DFT results

At the RPBE level, H at the Σ9 (221)[1-10] symmetric tilt grain boundary in bcc Mo (one solute atom per 0.89 nm²) (remark: the same calculation in r2SCAN missed its lab check) shows a segregation energy from an interstitial site in bulk Mo (negative if bound) (most stable site) of -0.84 eV.